Simulation summary

* α-cristobalite SiO2(101) with 4.9 single silanols per nm², band of the antisymmetric C-H stretch of CH2 bonded to two C (2 modes per cell) at the reacting site after the step O-H* + SiMe3(NC4H8) → O-SiMe2(NC4H8)* + CH4, 1.6 nm² cell: DFT (PBEsol) (remark: such values missed their lab check in r2SCAN+rVV10; the product may have lower forms) intensity-weighted average harmonic wavenumber 3040 cm-1
* wurtzite GaN, P_N-P_N associate, charge +2, Cs symmetry, local vibrational mode: the highest of 4, mainly a stretch of Ga-P, in a phonon gap: DFT (r2SCAN) (remark: its lab check passed, but had no case like this) ω_harm 480 cm-1
* β-Si₃N₄(101̄0) with surface densities of 4.5 nm⁻² for NH₂ and 4.5 nm⁻² for NH, band of the C-H stretch of CH3 bonded to N (the lower in wavenumber of 2 such; 3 modes per cell) at the reacting site after the step N-H* + Hf(NMe2)4 → N-Hf(NMe2)3* + HNMe2, supercell cross-section 1.3 nm²: DFT (PBEsol) (remark: such values missed their lab check in r2SCAN+rVV10; the product may have lower forms) intensity-weighted average harmonic wavenumber 2818 cm-1
* clean Ru(0001), band of the rock of CH3 bonded to Al (mixed with the Al-C stretch of CH3 bonded to Al; the higher in wavenumber of 2 such; one mode per cell) at the reacting site after the step AlMe3 → AlMe2* + Me*, supercell cross-section 1.0 nm²: r²SCAN+rVV10 (remark: such values missed their lab check in r2SCAN+rVV10; the product may have lower forms) harmonic vibrational wavenumber ν̃ 671 cm-1